{"compound": "V₂GdO₄", "space_group": "C2", "method": "r2SCAN+U", "C11 [GPa]": 302, "C12 [GPa]": 108, "C13 [GPa]": 177, "C22 [GPa]": 224, "C23 [GPa]": 104, "C33 [GPa]": 303}
{"compound": "Li3Cu2O4", "space_group": "C2/m", "method": "DFT-r2SCAN", "C11 [GPa]": 163, "C12 [GPa]": 75.1, "C13 [GPa]": 46.1, "C22 [GPa]": 335, "C23 [GPa]": 49.9, "C33 [GPa]": 75.8}